First-principles data

* Tm3CoSi2 in Pnma, no. 62: DFT-r2SCAN volume 21 Å³/atom
* Au3HfTe4 in P-43m, no. 215: DFT-r2SCAN magnetic moment 0.0 μB/atom
* RbHfSe2 in R-3m, no spin: r2SCAN+rVV10 volume 26 Å³/atom
* Mg2ZnO3 in P-3m1: DFT-r2SCAN magnetic moment 0.0 μB/atom
* ordered In0.25Al0.75Te in Cm, no. 8: HSEsol volume 33 Å³/atom
* orthorhombic praseodymium orthogallate: derived from HSE06, and from the Bethe-Salpeter equation (on r2SCAN's bands, from G0W0's gap), with any spin-orbit correction photon energy of the first bright exciton, with its try's spin-orbit shift 5.95 eV
* CrZrTe4 in P2/m, no. 10: r2SCAN+rVV10 formation energy -0.7 eV/atom
* Pr5Sn3 in I4/mcm: DFT-r2SCAN density 6.89 g/cm³, energy above competing phases -24 meV/atom, states at Fermi level 0.78 per eV per atom
* Hf3IrN in Cmcm: Eliashberg theory (on r2SCAN's linear response, with PBEsol's spin-orbit correction) Sommerfeld coefficient γ in r2SCAN, with any correction for spin-orbit coupling 6.29 mJ/(mol K²), superconducting temperature by anisotropic Eliashberg theory in r2SCAN, with any correction for spin-orbit coupling 0.2 K, electron-phonon coupling λ 0.36, superconducting temperature by isotropic Eliashberg theory 0.0 K, product of λ and the phonons' mean square energy in r2SCAN, with any correction for spin-orbit coupling 165 meV², logarithmic mean energy of the phonons that couple in r2SCAN, with any correction for spin-orbit coupling 15.2 meV
* Li4Ca3Si2N6 in C2/m, no. 12: r2SCAN with the gap of HSE06, with independent particles highest principal refractive index at 532 nm 2.21
* Ti3Nb3Sn2 in R32: r2SCAN, quasi-harmonic to first order mean linear thermal expansion at 300 K by r2SCAN 8.1 10⁻⁶/K, mean linear thermal expansion from 300 to 1000 K by r2SCAN 8.4 10⁻⁶/K, mean Grüneisen parameter at 300 K by r2SCAN 1.53, thermal pressure coefficient at 300 K by r2SCAN 3.41 MPa/K
* antifluorite potassium monoxide: DFT-r2SCAN bulk modulus 33 GPa
* Cd2SiO5 in Imm2, no. 44, temperature: 300: Boltzmann equation in the hybrid HSE06 mean lattice thermal conductivity at 300 K by the Boltzmann equation in HSE06 2.65 W/(m K), lattice thermal conductivity in its worst direction at 300 K by the Boltzmann equation in HSE06 2.45 W/(m K), ratio of the best direction's lattice thermal conductivity to the worst's at 300 K by the Boltzmann equation in HSE06 1.13, mean width of the phonons, as a share of their frequency, at 300 K by the Boltzmann equation in HSE06 3.75 %, share of the lattice thermal conductivity that is tunnelling between modes at 300 K by the Boltzmann equation in HSE06 7.84 %
* GeV3O9 in I4cm, no. 108: r2SCAN+U formation energy -2.2 eV/atom
* Ca2La2MgTi3O12 in P1, no. 1: an optimally tuned hybrid (PBE-based, with a spin-orbit correction) theoretical excess of the least direct gap over the band gap, by the optimally tuned hybrid 0.00 eV
* orthorhombic perovskite calcium zirconium sulfide: r2SCAN's bands fitted to HSE06's (with spin-orbit coupling) band gap of the bands used, in HSE06 with spin-orbit coupling 1.99 eV
* CaMgF4 in C2/c: r2SCAN+rVV10 density 3.23 g/cm³, energy above competing phases 38 meV/atom, cohesive energy 5.30 eV/atom
* Tl6TeO6 in R-3, no. 148: r2SCAN+U density 9.50 g/cm³, energy above competing phases -40 meV/atom
* U2Tc in Cmmm, no. 65: DFT-r2SCAN magnetic moment 0.1 μB/atom
* Rb3AuSi4 in Pmmn, no. 59: DFT-r2SCAN bulk modulus 23 GPa
* ordered Mg0.5Hg0.5Te in I-42d, no. 122: DFT-r2SCAN volume 35 Å³/atom
* YNi5Zn7 in Imm2, no. 44: r2SCAN, harmonic top of the phonon spectrum by r2SCAN 317 cm⁻¹, lowest phonon among the waves that double the cell (negative if imaginary) by r2SCAN 55 cm⁻¹, ratio of the lowest phonon gap's upper edge to its lower (1 if there is no gap) by r2SCAN 1, harmonic heat capacity per volume at 298 K by r2SCAN 2.913 MJ/(m³·K)
* KCrO2 in R-3m: r2SCAN+U largest atomic moment 2.49 μB, magnetisation 0.00 T, lead of parallel spins over the best other order -2 meV per magnetic atom
* elemental phosphorus (P) in P-1, no. 2, (0 0 1) surface: r2SCAN+rVV10 surface energy 0.1 J/m2